{"compound": "SrNi3Pd2Sb3", "space_group": "Cmcm", "method": "r2SCAN meta-GGA", "E_f [eV atom⁻¹]": -0.47}
{"compound": "Ga3PSe3", "space_group": "C2221", "method": "r2SCAN meta-GGA", "E_f [eV atom⁻¹]": -0.65}